| formula | symmetry | case | theory | remark | result |
|---|---|---|---|---|---|
| 4H-SiC | P6<sub>3</sub>mc | Ti at an interstitial site, 4H polytype, charge +2, spin 1, about C3v symmetry, nucleus: C with 4 Si at 1.85 to 1.89 Å, 3.96 Å from the atom with the most spin, mean of 3 alike | HSE06 | - | carbon-13 contact hyperfine coupling 7.46 MHz; b(¹³C) (where A∥ = a + 2b) 0.71 MHz; spin-up minus spin-down electron count in the atom's Voronoi cell 0.011 electrons; local s-channel spin population (PAW-sphere projection) 0.002 electrons; N<sub>p</sub>↑ − N<sub>p</sub>↓ in the atom's PAW sphere 0.006 electrons |
| cubic diamond (C) | - | As at a substitutional site, charge 0, spin 1/2, about C3v symmetry, nucleus: C with 4 C at 1.54 Å, 6.13 Å from the atom with the most spin | PBEsol on HSE06 geometries | the cell is far too small for this state | carbon-13 contact hyperfine coupling 27.0 MHz; b(¹³C) (where A∥ = a + 2b) 0.02 MHz; spin-up minus spin-down electron count in the atom's Voronoi cell 0.005 electrons |